Computed values

crystal, symmetry, case, method, density of states within about 0.2 eV of the Fermi level [states/eV per atom], largest spin moment on one atom [μB]
Y6CoBr10, P-1, "(010) surface, 8.0 Å film", optB88-vdW, 0.355, 0.000